Computed values

optB86b-vdW on r²SCAN geometries run on NiAl (Pm-3m), Ir on Ni's site, rich limits set by the pure elements or spontaneous vacancies, ignoring other compounds (remark: not checked against measurements) finished: Ir impurity formation energy in the Ni-rich limit, referenced to bulk Ir = -0.36 eV, Ir impurity formation energy in the Al-rich limit, referenced to bulk Ir = -1.42 eV
r²SCAN+rVV10 run on GaN(10-10), with one NH2 on each top Ga and one H on each top N, etch step *Ga + *NH2 + HF(g) + HF(g) → *Ga-F + HF(g) + NH3(g) (HF turning NH2 into NH3, with a second HF as the proton's relay), 0.99 nm² cell (remark: not checked against measurements) finished: ΔE_rxn with reactants and products at infinite separation = -0.93 eV, energy change on forming the adsorbed products from the separated reactants = -1.92 eV, E(both gaseous products desorbed) − E(both adsorbed) = 0.98 eV
HSE run on tetragonal rutile SnO2, gold substituting for tin, in its lowest form at each charge (remark: the supercell may bias an open shell's anisotropy; a doubtful electronic state; not checked against measurements) finished: ΔEf (q = 0) at a hydrostatic volume change ΔV/V0 = -1.5% = -11 meV, ΔEf (q = 0) at a hydrostatic volume change ΔV/V0 = +1.5% = 9 meV, strain-induced shift in formation energy under -2% in-plane biaxial strain on (001), charge state q = 0 = -120 meV, ΔE^f (q = 0, σ ∥ [100], ε = -1%) = -12 meV, ΔE^f (q = 0, σ ∥ [100], ε = +1%) = 11 meV
HSE run on cubic diamond (C), manganese at a substitutional site, net spin 2 μB at charge +1 and 1 μB at charge 0 finished: charge-state transition level (0/+1) referenced to the VBM = 1.40 eV, charge-state transition level (0/+1) under the CBM = 3.90 eV
rev-vdW-DF2 run on OH-terminated α-cristobalite SiO2(101) with 4.9 single Si-OH groups per nm², band of the rock of CH3 bonded to C (mixed with the rock of CH2 bonded to C and O; the 3rd highest in wavenumber of 3 such; one mode per cell) at the reacting site after the step O-H* + SiMe3(OEt) → O-SiMe2(OEt)* + CH4, 1.6 nm² cell (remark: such values missed their lab check in r2SCAN+rVV10; the product may have lower forms) finished: harmonic vibrational wavenumber ν̃ = 796 cm^-1
r²SCAN ΔSCF on HSE06 geometries run on amorphous Al2O3 film on amorphous InGaZnO4, O atom (bonded to 1 Al at 1.76 Å and 2 In at 2.05 to 2.16 Å; 4.2 Å from the defect's centre; 2.0 Å into the amorphous InGaZnO4 from the interface) at an O vacancy with added 2 Cl (charge 0; 0.9 Å into the amorphous InGaZnO4 from the interface) in a stack (remark: atoms' shifts narrowly missed their lab check; one small model of the interface; includes a wider rearrangement of the stack) finished: change in the same atom's O 1s binding energy on introducing the defect = 0.46 eV
PBEsol on HSE06 geometries run on beta-Si3N4, silicon antisite on the nitrogen site paired with titanium substituting for silicon, charge +2, spin 3/2, on the N site with 3 Si at a mean 1.74 Å, about Cs symmetry, nucleus: Si with 4 N at 1.73 to 1.75 Å, 4.14 Å from the atom with the most spin, mean of 2 alike (remark: the ground state is unsure) finished: Voronoi atomic spin population ρ = 0.009 electrons
r²SCAN run on amorphous In-Ga-Zn oxide (In:Ga:Zn = 5:1:6), Zn atom (bonded to 4 O; 2.60 Å from the defect) at interstitial H (charge -1; as a hydroxyl; nearest metals Zn at 2.5 Å, Zn at 2.6 Å, Ga at 2.6 Å, Zn at 2.7 Å and Zn at 3.0 Å) (remark: not checked against measurements; a learned potential made the glass; it may ionize in a larger cell; metals trap two of the electrons, and in HSE06 such forms are almost never as stable as charge +1; includes a lasting rearrangement of the glass; without the cell's charged background, about 0.2 eV higher per unit of positive charge; with the core hole its sign may differ) finished: Zn 1s XPS binding energy shift (initial-state approximation) referenced to the mean of all Zn sites in the defect-free film = -0.05 eV, initial-state Zn 1s core-level binding energy shift relative to the same atom in the defect-free structure = -0.18 eV